Formula & Symmetry & System & Theory & Calculated band gap [eV] \\
\hline
PdNb$_{2}$Te$_{6}$ & C2/m, #12 & -1.5% axial strain in the [010] direction & HSE06 & 0.0 \\
Hf$_{3}$Sn & Pm-3n, #223 & - & rSCAN & 0.0 \\